Simulation summary

We ran PBE+D3(BJ) on a sulfur substitutional on selenium (site 1 of 2) in gamma-InSe (R3m) (1 out of 14) and found that its lattice constant a is 4.026 Å, its lattice parameter c is 24.86 Å, its average distance from the dopant site to its 3 nearest neighbors is 2.550 Å and its volumetric strain based on volume per atom is -0.707 %.
When a molybdenum substitutional on vanadium in VTaC2 (R-3m) (Mo doping level: 14.3%) is calculated with DFT-PBEsol, the DOS within ~0.4 eV of EF is 0.429 states/eV per atom.
We ran DFT-r2SCAN on As substituting for Te in Mg2SeTe (Pmn21) (1 in 8) and found that its lattice constant a is 4.285 Å, its unit-cell edge length b is 7.694 Å, its lattice parameter c is 7.112 Å, its average distance from the dopant site to its 4 nearest neighbors is 2.627 Å and its volumetric strain based on volume per atom is -1.352 %.
When tetragonal BiOI (P4/nmm) is calculated with DFT (LDA), the me* is 0.25 mₑ.
We ran DFT-PBE on BaSeS (Cc) (remark: doubtful) and found that its harmonic average of the effective mass of holes over crystal directions is 1.450 mₑ.
We ran PET-OMat-S+D3(BJ) (machine-learned potential) on a neutral vacancy on the tungsten sublattice (site 1 of 4) in WSSe (P3m1) (relative to the pure elements, supercell of 36 atoms) and found that its defect formation energy is 4.92 eV.
When the face-centered cubic Ru (111) surface (t_film = 13.2 Å) is calculated with DFT (LDA), the DOS within ~0.2 eV of EF is 1.327 states/eV per atom.
When a neutral vacancy on the oxygen sublattice (3-fold site) in InCu7O4 (P2/m) (relative to the pure elements, supercell of 24 atoms) is calculated with PBE+D3 (remark: doubtful: it includes the strain energy of another functional's geometry), the defect formation energy is 2.28 eV.
When Pb substituting for Al in wurtzite AlP (P63mc) (1 in 18) is calculated with rSCAN (remark: doubtful: it includes the strain energy of another functional's geometry), the substitution energy E_sub is 2.81 eV.
We ran MACE-MPA-0 (machine-learned potential) on a silver substitutional on strontium in cubic SrTiO3 (1 out of 8) and found that its substitution energy E_sub is 6.84 eV.
When the ordered Sb2Se1.5Te1.5 (010) surface (C2/m) (t_film = 8.3 Å) is calculated with MACE-MPA-0 (machine-learned potential), the surface energy σ is 0.18 J/m^2.
When Si3Ge2C7 (Cm) is calculated with DFT-r2SCAN, the formation energy is 0.57 eV per atom.